DFT results

GaMo4Te4Se4 [F-43m] by r²SCAN → nearest neighbours (Mo–Se) 2.48 Å, nearest neighbours (Ga–Te) 2.55 Å